Simulation summary

With r2SCAN, we obtain for zinc gallate (space group No. 74) an axial strain εa (%) at a volume strain of 1% of 0.36, a percent change in lattice parameter b per 1% change in volume of 0.33 and an axial strain εc (%) at a volume strain of 1% of 0.31.
Calculations on CsNa2Cl3·2H2O (space group No. 15) with r2SCAN yield an axial strain εa (%) at a volume strain of 1% of 0.24, a percent change in lattice parameter b per 1% change in volume of 0.32 and an axial strain εc (%) at a volume strain of 1% of 0.48.
With r2SCAN, we obtain for CuInSeS (space group No. 24) an axial strain εa (%) at a volume strain of 1% of 0.35, a percent change in lattice parameter b per 1% change in volume of 0.32 and an axial strain εc (%) at a volume strain of 1% of 0.33.
With r2SCAN, we obtain for SrIr2As2 (space group I4/mmm) an axial strain εa (%) at a volume strain of 1% of 0.18 and an axial strain εc (%) at a volume strain of 1% of 0.64.
Calculations on Fe5Si (space group No. 164) with r2SCAN yield an axial strain εa (%) at a volume strain of 1% of 0.36 and an axial strain εc (%) at a volume strain of 1% of 0.28.
With r2SCAN+rVV10, we obtain for TeSe2 (space group R-3m) an axial strain εa (%) at a volume strain of 1% of 0.16 and an axial strain εc (%) at a volume strain of 1% of 0.69.
Calculations on TmPd2Si2 (space group No. 139) with r2SCAN yield an axial strain εa (%) at a volume strain of 1% of 0.43 and an axial strain εc (%) at a volume strain of 1% of 0.14.
With r2SCAN, we obtain for ZrNbP (space group No. 62) an axial strain εa (%) at a volume strain of 1% of 0.33, a percent change in lattice parameter b per 1% change in volume of 0.33 and an axial strain εc (%) at a volume strain of 1% of 0.34.
With r2SCAN, we obtain for BaTm2O4 (space group Pnma) an axial strain εa (%) at a volume strain of 1% of 0.39, a percent change in lattice parameter b per 1% change in volume of 0.27 and an axial strain εc (%) at a volume strain of 1% of 0.34.
Calculations on CuAl (space group No. 51) with r2SCAN yield an axial strain εa (%) at a volume strain of 1% of 0.41, a percent change in lattice parameter b per 1% change in volume of 0.24 and an axial strain εc (%) at a volume strain of 1% of 0.35.
Calculations on E-phase TiNiSi with r2SCAN yield an axial strain εa (%) at a volume strain of 1% of 0.36, a percent change in lattice parameter b per 1% change in volume of 0.34 and an axial strain εc (%) at a volume strain of 1% of 0.30.
With r2SCAN, we obtain for Sr2Hf7O16 (space group R-3) an axial strain εa (%) at a volume strain of 1% of 0.34 and an axial strain εc (%) at a volume strain of 1% of 0.32.